Calculated properties

the gas-phase ligand exchange Hf(N(CH3)2)3Cp + AlH3 → HfH(N(CH3)2)3 + AlH2Cp was studied in ωB97X-D3(BJ), where its first reactant's reacting Hf–C bond length equals 2.51 Å, its MBO(Hf–C) for the reacting bond in the first reactant equals 1.60, its Hirshfeld charge q_Hf in reactant 1 equals 0.63 e, its R_Al–H (reacting bond in reactant 2) equals 1.59 Å, its Mayer's bond order for the reacting aluminum-hydrogen bond in the second-listed reactant equals 0.95 and its charge on the aluminum centre in the second reactant by Hirshfeld partitioning equals 0.49 e. the transition state of the gas-phase reaction Hf(CH3)2Cp2 + HOSiH2OSiH2OH → Hf(OSiH2OSiH2OH)(CH3)Cp2 + CH4 (singlet path; path: direct proton transfer from the second OH; second reactant: a molecular model of a pair of neighbouring silanols; surface modeled: silica) was studied in ωB97X-D3(BJ), where its breaking Hf–C bond length equals 2.49 Å, its Mayer bond order (MBO) of the Hf–C bond being broken equals 0.63, its H-O distance (shorter breaking bond) equals 0.96 Å, its H-O Mayer bond order (shorter breaking bond) equals 0.90, its H-O distance (longer breaking bond) equals 1.09 Å and its H-O Mayer bond order (longer breaking bond) equals 0.53. Within ωB97X-D3(BJ), the reactant complex of the gas-phase reaction Hf(CH3O)(MeCp)2(CH3) + B(OH)(OSiH3)2 → Hf(OB(OSiH3)2)(CH3O)(MeCp)2 + CH4 (singlet; second reactant: a molecular model of boron's hydroxyl; surface modeled: silica) is found to have a Hf–C separation for the bond that undergoes scission in the reaction of 2.29 Å, a Hf-C Mayer bond order (bond broken by the reaction) of 1.04, a H–O separation for the bond that undergoes scission in the reaction of 0.96 Å, a H-O Mayer bond order (bond broken by the reaction) of 0.88, a hafnium–oxygen distance for the bond that the reaction forms of 2.23 Å and a Hf-O MBO (bond formed on reaction) of 0.38. an intermediate of the gas-phase reaction Hf(CH3)2Cp2 + Si(OH)3(Si(OH)3) → Hf(Si(OH)3)(CH3)Cp2 + Si(OH)3(CH3) (singlet, whose only reacting bonds are the old Si-Si and the new Si-C; second reactant: a molecular model of an oxygen vacancy, which is an Si-Si bond; surface modeled: silica) was studied in ωB97X-D3(BJ), where its Hf–C separation for the bond that undergoes scission in the reaction equals 4.36 Å, its Hf-C Mayer bond order (bond broken by the reaction) equals 0.00, its internuclear distance R(Si-Si) of the bond that undergoes scission equals 2.32 Å, its Mayer bond order of the silicon–silicon bond that breaks during the reaction equals 0.91, its hafnium–silicon distance for the bond that the reaction forms equals 4.64 Å and its Hf-Si MBO (bond formed on reaction) equals 0.00.